DFT results

Al6ZnPdSr2 in R-3, indium dopant on an aluminum site (In_Al), 1 out of 24 by AM05 (remark: doubtful: it includes the strain energy of another functional's geometry) -> substitution energy 0.2 eV
Co2MnTa in Fm-3m, molybdenum dopant on a manganese site (Mo_Mn), 1 out of 8 by OFR2 (remark: doubtful: it includes the strain energy of another functional's geometry) -> substitution energy 1.1 eV
Ag5Pd4 in C2/m, copper dopant on a palladium site (Cu_Pd) (next to 8 Ag and 4 Pd), 1 out of 16 by HSE06 hybrid DFT (remark: doubtful: it includes the strain energy of another functional's geometry) -> substitution energy 0.2 eV
MoHf4Ge3 in C2/c, silicon dopant on a germanium site (Si_Ge) (next to 2 Ge and 8 Hf), 1 out of 12 by DFT (PBEsol) -> substitution energy -0.4 eV
AlB6N7 in C2, gallium dopant on a boron site (Ga_B) (site 3 of 3), 1 out of 24 by DFT (PBEsol) (remark: doubtful: the cell isn't fully relaxed) -> substitution energy 3.3 eV
MoFe2Al in Fm-3m, Cr substituting for Mo, 1 in 8 by DFT (PBEsol) (remark: not the ground state) -> substitution energy 0.0 eV
SnBiAgS4 in Imma, antimony dopant on a tin site (Sb_Sn), 1 out of 4 by PBEsol+D3(BJ) (remark: doubtful: it includes the strain energy of another functional's geometry) -> substitution energy 1.0 eV
Al8Co4Sc in Immm, lead dopant on an aluminum site (Pb_Al) (next to 5 Al, 4 Co and 1 Sc), 1 out of 16 by SOGGA (remark: doubtful: it includes the strain energy of another functional's geometry) -> substitution energy 1.7 eV